First-principles data

La4O2Se3S (Pmc21, No. 26) by vdW-DF-cx (remark: doubtful: it includes the strain energy of another functional's geometry) => energy of mixing from La2OS2 and La2OSe2 in the Pnma structure 10.24 meV/atom